Q: What does DD-r²SCAN give for the Y-vacancy pair (Y_Zr–V_O) in HfZrO₄ (Pc) (O site, 1 Hf + 2 Zr neighbours at a mean 2.11 Å, net moment 1 μB at charge -2 and 0 μB at charge -3) (remark: one charge is never the lowest (negative U); the pair isn't bound at some charges; such values missed their lab check)?
A: The relaxation energy in charge state -2, from the equilibrium geometry of charge state -3 is 0.95 eV, the Huang–Rhys S of the final charge state -2 after a vertical transition at the geometry of charge state -3 is 38, the effective vibrational quantum ħΩ at charge -2 along the generalized coordinate Q between charge states -2 and -3 is 19 meV, the relaxation energy in charge state -3, from the equilibrium geometry of charge state -2 is 0.80 eV, the Huang–Rhys S of the final charge state -3 after a vertical transition at the geometry of charge state -2 is 29 and the effective vibrational quantum ħΩ at charge -3 along the generalized coordinate Q between charge states -2 and -3 is 20 meV.

Q: What does DD-r²SCAN give for the Ga-vacancy pair (Ga_In–V_In) in bixbyite In₂O₃ (on In bonded to 6 O at 2.19 Å on average and In bonded to 6 O at 2.19 Å on average, magnetization 3 μB per cell at charge +2 and 2 μB per cell at charge +1) (remark: the same atoms are lower as another defect; such values missed their lab check)?
A: The relaxation energy in charge state +2, from the equilibrium geometry of charge state +1 is 1.07 eV, the Huang–Rhys S of the final charge state +2 after a vertical transition at the geometry of charge state +1 is 34, the effective vibrational quantum ħΩ at charge +2 along the generalized coordinate Q between charge states +2 and +1 is 28 meV, the relaxation energy in charge state +1, from the equilibrium geometry of charge state +2 is 1.17 eV, the Huang–Rhys S of the final charge state +1 after a vertical transition at the geometry of charge state +2 is 34 and the effective vibrational quantum ħΩ at charge +1 along the generalized coordinate Q between charge states +2 and +1 is 31 meV.

Task: estimate the DD-r²SCAN result for Sn replacing Al in rhombohedral LaAlO₃ (total magnetic moment 1 μB for q = 0 and 0 μB for q = -1) (remark: one charge is never the lowest (negative U); from an extrapolated curve; such values missed their lab check).
Answer: relaxation energy in charge state -1, from the equilibrium geometry of charge state 0 1.41 eV and Huang–Rhys S of the final charge state -1 after a vertical transition at the geometry of charge state 0 36

Q: What does DD-r²SCAN give for Hg replacing Ge in rutile GeO₂ (total magnetic moment 2 μB for q = 0 and 1 μB for q = -1) (remark: such values missed their lab check)?
A: The relaxation energy in charge state 0, from the equilibrium geometry of charge state -1 is 0.85 eV, the Huang–Rhys S of the final charge state 0 after a vertical transition at the geometry of charge state -1 is 12, the effective vibrational quantum ħΩ at charge 0 along the generalized coordinate Q between charge states 0 and -1 is 63 meV, the relaxation energy in charge state -1, from the equilibrium geometry of charge state 0 is 0.91 eV, the Huang–Rhys S of the final charge state -1 after a vertical transition at the geometry of charge state 0 is 12 and the effective vibrational quantum ħΩ at charge -1 along the generalized coordinate Q between charge states 0 and -1 is 67 meV.

Task: estimate the HISS result for a Pd substitutional in cubic diamond (C) (total magnetic moment 3 μB for q = -1 and 2 μB for q = -2) (remark: such values missed their lab check).
Answer: relaxation energy in charge state -1, from the equilibrium geometry of charge state -2 0.18 eV, Huang–Rhys S of the final charge state -1 after a vertical transition at the geometry of charge state -2 4.9, effective vibrational quantum ħΩ at charge -1 along the generalized coordinate Q between charge states -1 and -2 37 meV, relaxation energy in charge state -2, from the equilibrium geometry of charge state -1 0.20 eV, Huang–Rhys S of the final charge state -2 after a vertical transition at the geometry of charge state -1 5.1 and effective vibrational quantum ħΩ at charge -2 along the generalized coordinate Q between charge states -1 and -2 39 meV

Task: estimate the DD-r²SCAN result for the Si-vacancy pair (Si_Al–V_N) in wurtzite AlN (P6₃mc) (spin state with total moment 1 μB for defect charge -1 and 0 μB for defect charge -2, metastable form of the defect at charge -1) (remark: one charge is never the lowest (negative U); such values missed their lab check).
Answer: relaxation energy in charge state -1, from the equilibrium geometry of charge state -2 1.16 eV, Huang–Rhys S of the final charge state -1 after a vertical transition at the geometry of charge state -2 24, effective vibrational quantum ħΩ at charge -1 along the generalized coordinate Q between charge states -1 and -2 44 meV, relaxation energy in charge state -2, from the equilibrium geometry of charge state -1 1.02 eV, Huang–Rhys S of the final charge state -2 after a vertical transition at the geometry of charge state -1 25 and effective vibrational quantum ħΩ at charge -2 along the generalized coordinate Q between charge states -1 and -2 35 meV

Q: What does HSE06 give for the Ca-H pair (Ca_Hf–Hᵢ) in monoclinic HfO₂ (P2₁/c) (spin state with total moment 0 μB for defect charge +1 and 1 μB for defect charge 0, metastable form of the defect at charge 0) (remark: one charge is never the lowest (negative U); from an extrapolated curve; such values missed their lab check)?
A: The relaxation energy in charge state +1, from the equilibrium geometry of charge state 0 is 2.91 eV.

Q: What does HISS give for the C-Li pair (C_O–Liᵢ) in quartz (SiO₂) (P3₂21) (spin state with total moment 2 μB for defect charge +1 and 1 μB for defect charge 0, metastable form of the defect at charge 0) (remark: the pair isn't bound at some charges; such values missed their lab check)?
A: The relaxation energy in charge state +1, from the equilibrium geometry of charge state 0 is 1.36 eV, the Huang–Rhys S of the final charge state +1 after a vertical transition at the geometry of charge state 0 is 24, the effective vibrational quantum ħΩ at charge +1 along the generalized coordinate Q between charge states +1 and 0 is 49 meV, the relaxation energy in charge state 0, from the equilibrium geometry of charge state +1 is 1.41 eV, the Huang–Rhys S of the final charge state 0 after a vertical transition at the geometry of charge state +1 is 23 and the effective vibrational quantum ħΩ at charge 0 along the generalized coordinate Q between charge states +1 and 0 is 53 meV.

Task: estimate the r2SCAN result for the Te self-interstitial in zinc-blende CdTe (F4̄3m) (total magnetic moment 0 μB for q = +2 and 1 μB for q = +1) (remark: the same atoms are lower as another defect; one charge would lose its carrier to a band; such values missed their lab check).
Answer: relaxation energy in charge state +1, from the equilibrium geometry of charge state +2 0.79 eV

Q: What does DD-r²SCAN give for As on Si's site next to Cl on C's site in 4H-SiC (P63mc) (on the hexagonal site of Si and the quasi-cubic site of C, net spin 1 μB at charge +3 and 0 μB at charge +2) (remark: the pair isn't bound at some charges; such values missed their lab check)?
A: The relaxation energy in charge state +3, from the equilibrium geometry of charge state +2 is 0.56 eV, the Huang–Rhys S of the final charge state +3 after a vertical transition at the geometry of charge state +2 is 19, the effective vibrational quantum ħΩ at charge +3 along the generalized coordinate Q between charge states +3 and +2 is 26 meV, the relaxation energy in charge state +2, from the equilibrium geometry of charge state +3 is 0.54 eV, the Huang–Rhys S of the final charge state +2 after a vertical transition at the geometry of charge state +3 is 14 and the effective vibrational quantum ħΩ at charge +2 along the generalized coordinate Q between charge states +3 and +2 is 35 meV.

Q: What does HSE06 give for Zn on Ga's site next to a vacancy of Ga in wurtzite GaN (P63mc) (net spin 2 μB at charge -2 and 1 μB at charge -3, in a metastable form at charge -3) (remark: the pair isn't bound at some charges; such values missed their lab check)?
A: The relaxation energy in charge state -2, from the equilibrium geometry of charge state -3 is 0.56 eV, the Huang–Rhys S of the final charge state -2 after a vertical transition at the geometry of charge state -3 is 13, the effective vibrational quantum ħΩ at charge -2 along the generalized coordinate Q between charge states -2 and -3 is 36 meV, the relaxation energy in charge state -3, from the equilibrium geometry of charge state -2 is 0.64 eV, the Huang–Rhys S of the final charge state -3 after a vertical transition at the geometry of charge state -2 is 14 and the effective vibrational quantum ħΩ at charge -3 along the generalized coordinate Q between charge states -2 and -3 is 39 meV.

Q: What does DD-r²SCAN give for the Au-Li pair (Au_Si–Liᵢ) in Si-I (total magnetic moment 1 μB for q = -1 and 0 μB for q = -2) (remark: such values missed their lab check)?
A: The relaxation energy in charge state -1, from the equilibrium geometry of charge state -2 is 0.10 eV, the Huang–Rhys S of the final charge state -1 after a vertical transition at the geometry of charge state -2 is 5.5, the effective vibrational quantum ħΩ at charge -1 along the generalized coordinate Q between charge states -1 and -2 is 18 meV, the relaxation energy in charge state -2, from the equilibrium geometry of charge state -1 is 0.10 eV, the Huang–Rhys S of the final charge state -2 after a vertical transition at the geometry of charge state -1 is 5.6 and the effective vibrational quantum ħΩ at charge -2 along the generalized coordinate Q between charge states -1 and -2 is 18 meV.